| Formula | Functional | Eb(H2O) [kJ mol⁻¹] | Mass per unit volume [g/cm3] | Maximum diameter of a sphere that can diffuse through [Å] |
|---|---|---|---|---|
| Zr center in an STF zeosil containing 2 Ge | r2SCAN-D4 | 77.7 | 1.95 | 4.6 |